{"formula": "SiMe4 adsorbed on bare TiN(111), ending in Ti", "case": "coverage 1.08 × 10¹⁴ cm⁻², molecular state", "xc": "rev-vdW-DF2", "remark": "the same calculation in r2SCAN+rVV10 missed its lab check; at best metastable, as a reacted form is lower in r2SCAN+rVV10", "electronic adsorption energy ΔE_ads, exothermic negative [eV]": -0.73}